| Formula | Case | Functional | Remark | Desorption energy of the etch product [eV] |
|---|---|---|---|---|
| HfF4(100) | reaction Hf(dmae)3* + F* → Hf vacancy + HfF(dmae)3(g) (dmae = 2-dimethylaminoethoxide) at a top Hf atom (originally bonded to 6 F), 1.52 nm² cell | RPBE//r2SCAN+rVV10 | not checked against measurements; a state may be metastable | -0.46 |